Simulation summary

crystal	case	theory	change in the anion's energy on relaxing from the neutral's geometry (the anion is rearranged) [eV]
gaseous Cu(OH)(Me-amd)	name: (N,N'-dimethylacetamidinato)(hydroxo)copper	ωB97M-V//ωB97X-D3(BJ)	-1.18